DFT results

Al6 Au1 Hf2 Ni2 Pt3 Zr4 [Cm, No. 8] was studied in DFT (r2SCAN), where its formation energy per atom equals -0.9 eV/atom.